CsOsF₆ in R3̄, rhombohedral, -3% [11̄00] uniaxial strain | r2SCAN+D3(BJ)-ATM | magnetic moment per atom: 0.4 μB per atom
Ba₄O₃ in P4̄3m, cubic, +2.4% isotropic strain within the (111) plane | r2SCAN+D3(BJ) | average volume per atom: 32 Å^3/atom